Formula; Symmetry; Case; Theory; Remark; Result
Ga4NP2As; I-42m; -; HSE06; -; volume 18.2 Å3/atom
H3S2; P1; at 1.5 GPa; r2SCAN50; -; computed band-gap energy 7.68 eV
Mo2Co; I4/mcm; -; PBEsol; -; "lowest ω_opt(Γ) (< 0 if imaginary) 108.6 cm^-1; ρ_ph(300 K) in the ab plane 59.69 uOhm cm; phonon-limited resistivity along the c axis at 300 K 46.22 uOhm cm; e-ph coupling constant 0.882; electron mean free path at 300 K 1.736 nm"
MnCd3O4; Pmmm; -; PBEsol; not the ground state; volume 12.4 Å3/atom